| formula | symmetry | method | remark | result |
|---|---|---|---|---|
| Ti4Mn | I4/m | SevenNet-l3i5 (machine-learned potential) | - | elastic constant C44 2.41 GPa; Poisson's ratio (Hill average) 0.460; longitudinal speed of sound in a polycrystal 5.041 km/s; transverse speed of sound in a polycrystal 1.380 km/s; elastic Debye temperature 187.8 K |
| tetragonal strontium zinc indium silicide SrZn2InSi | I4mm | PET-OMat-S (machine-learned potential) | - | elastic constant C44 33.12 GPa; Poisson's ratio (Hill average) 0.245; longitudinal speed of sound in a polycrystal 4.082 km/s; transverse speed of sound in a polycrystal 2.373 km/s; elastic Debye temperature 279.9 K |
| rhombohedral RbScC2O6 | R-3 | SevenNet-0 (machine-learned potential) | - | elastic constant C44 11.15 GPa; Poisson's ratio (Hill average) 0.290; longitudinal speed of sound in a polycrystal 4.862 km/s; transverse speed of sound in a polycrystal 2.645 km/s; elastic Debye temperature 362.7 K |
| InGa2AlSb4 | P-42m | SevenNet-l3i5 (machine-learned potential) | - | elastic constant C44 20.48 GPa; Poisson's ratio (Hill average) 0.293; Vickers hardness (empirical estimate) 2.514 GPa; longitudinal speed of sound in a polycrystal 3.349 km/s; transverse speed of sound in a polycrystal 1.813 km/s; elastic Debye temperature 190.7 K |
| rhombohedral ordered Al0.8Ga0.2P0.2As0.8 | R3m | GFN1-xTB (tight binding) | - | elastic constant C44 25.73 GPa; Poisson's ratio (Hill average) 0.302; Vickers hardness (empirical estimate) 4.532 GPa; longitudinal speed of sound in a polycrystal 5.245 km/s; transverse speed of sound in a polycrystal 2.793 km/s; elastic Debye temperature 331.9 K |
| rhombohedral Na-Mg-Bi compound NaMgBi | R-3m | PET-MAD-S 1.6 (machine-learned potential) | - | elastic constant C44 15.86 GPa; Poisson's ratio (Hill average) 0.246; longitudinal speed of sound in a polycrystal 3.299 km/s; transverse speed of sound in a polycrystal 1.914 km/s; elastic Debye temperature 202.9 K |
| MgNbPt2 | P4/mmm | PET-OMat-S (machine-learned potential) | - | elastic constant C44 108.8 GPa; Poisson's ratio (Hill average) 0.272; longitudinal speed of sound in a polycrystal 4.564 km/s; transverse speed of sound in a polycrystal 2.556 km/s; elastic Debye temperature 335.0 K |
| trigonal Ba2BO3Cl | P-3m1 | MACE-MPA-0 (machine-learned potential) | - | elastic constant C44 14.08 GPa; highest zone-centre vibration of the computed cell 1165 cm⁻¹; Poisson's ratio (Hill average) 0.299; longitudinal speed of sound in a polycrystal 4.087 km/s; transverse speed of sound in a polycrystal 2.189 km/s; elastic Debye temperature 264.9 K |
| hexagonal Ta-Ni-Al compound Ta2NiAl3 | P63/mmc | PET-OMat-S (machine-learned potential) | - | elastic constant C44 115.9 GPa; Poisson's ratio (Hill average) 0.217; longitudinal speed of sound in a polycrystal 5.879 km/s; transverse speed of sound in a polycrystal 3.533 km/s; elastic Debye temperature 474.1 K |
| tetragonal ordered Mg0.2Zn0.8Te | I-4m2 | PET-MAD-S 1.6 (machine-learned potential) | - | elastic constant C44 27.85 GPa; Poisson's ratio (Hill average) 0.292; longitudinal speed of sound in a polycrystal 3.733 km/s; transverse speed of sound in a polycrystal 2.022 km/s; elastic Debye temperature 217.5 K |
| ZrTa2Al4 | I4/mmm | EAM (force field) | - | elastic constant C44 26.11 GPa; Poisson's ratio (Hill average) 0.411; longitudinal speed of sound in a polycrystal 4.524 km/s; transverse speed of sound in a polycrystal 1.760 km/s; elastic Debye temperature 225.4 K |
| trigonal Al6N2P3As | P3m1 | PBEsol | - | elastic constant C44 37.54 GPa; Poisson's ratio (Hill average) 0.312; Vickers hardness (empirical estimate) 6.413 GPa; longitudinal speed of sound in a polycrystal 7.333 km/s; transverse speed of sound in a polycrystal 3.836 km/s; elastic Debye temperature 495.4 K |
| Y3HfAl8 | P3m1 | MACE-MPA-0 (machine-learned potential) | - | elastic constant C44 65.02 GPa; Poisson's ratio (Hill average) 0.217; longitudinal speed of sound in a polycrystal 6.081 km/s; transverse speed of sound in a polycrystal 3.656 km/s; elastic Debye temperature 446.8 K |
| Mo4AlSnC2 | P-6m2 | PET-OMAD-S (machine-learned potential) | - | elastic constant C44 43.39 GPa; Poisson's ratio (Hill average) 0.357; longitudinal speed of sound in a polycrystal 5.453 km/s; transverse speed of sound in a polycrystal 2.570 km/s; elastic Debye temperature 359.0 K |
| CaIrSn | P4/nmm | MACE-MPA-0 (machine-learned potential) | - | elastic constant C44 19.33 GPa; Poisson's ratio (Hill average) 0.284; longitudinal speed of sound in a polycrystal 3.180 km/s; transverse speed of sound in a polycrystal 1.748 km/s; elastic Debye temperature 202.1 K |
| Ta3TiC2Sn2 | P3m1 | PBEsol | - | elastic constant C44 107.1 GPa; Poisson's ratio (Hill average) 0.300; longitudinal speed of sound in a polycrystal 4.340 km/s; transverse speed of sound in a polycrystal 2.320 km/s; elastic Debye temperature 311.6 K |
| tetragonal Cr-Au-Pd compound CrAu2Pd | P4/mmm | MACE-MPA-0 (machine-learned potential) | - | elastic constant C44 71.02 GPa; Poisson's ratio (Hill average) 0.349; longitudinal speed of sound in a polycrystal 3.849 km/s; transverse speed of sound in a polycrystal 1.855 km/s; elastic Debye temperature 242.9 K |
| tetragonal cesium magnesium arsenide CsMgAs | P4/nmm | PET-OMAD-S (machine-learned potential) | - | elastic constant C44 12.02 GPa; Poisson's ratio (Hill average) 0.214; longitudinal speed of sound in a polycrystal 3.152 km/s; transverse speed of sound in a polycrystal 1.901 km/s; elastic Debye temperature 201.5 K |
| tetragonal Mn-Ga-Al compound MnGaAl | P42/mmc | HSE06 | doubtful | elastic constant C44 53.52 GPa; Poisson's ratio (Hill average) 0.219; longitudinal speed of sound in a polycrystal 4.971 km/s; transverse speed of sound in a polycrystal 2.981 km/s; elastic Debye temperature 375.6 K |
| BiSb3S2Te4 | R3m | PET-OMat-S+D3(BJ) (machine-learned potential) | - | elastic constant C44 20.82 GPa; Poisson's ratio (Hill average) 0.286 |
| Ta6Mn4CoPd | I4/mmm | PET-OMat-S (machine-learned potential) | - | elastic constant C44 67.31 GPa; Poisson's ratio (Hill average) 0.359; longitudinal speed of sound in a polycrystal 4.732 km/s; transverse speed of sound in a polycrystal 2.221 km/s; elastic Debye temperature 303.1 K |
| BaPtF6 | R-3m | SevenNet-l3i5 (machine-learned potential) | - | elastic constant C44 18.27 GPa; Poisson's ratio (Hill average) 0.320; longitudinal speed of sound in a polycrystal 3.417 km/s; transverse speed of sound in a polycrystal 1.759 km/s; elastic Debye temperature 234.6 K |
| rhombohedral bismuth indium selenide BiInSe2 | R-3m | r2SCAN | - | elastic constant C44 32.02 GPa; Poisson's ratio (Hill average) 0.253; longitudinal speed of sound in a polycrystal 3.096 km/s; transverse speed of sound in a polycrystal 1.780 km/s; elastic Debye temperature 192.2 K |
| cubic Y-La-Pd-Cu compound YLaPdCu | F-43m | PBEsol | - | elastic constant C44 20.94 GPa; Drude plasma energy (mean over directions) 4.691 eV; resistivity times mean free path, ρλ (mean over directions) 11.32 10⁻¹⁶ Ω m²; Poisson's ratio (Hill average) 0.369; longitudinal speed of sound in a polycrystal 3.789 km/s; transverse speed of sound in a polycrystal 1.724 km/s |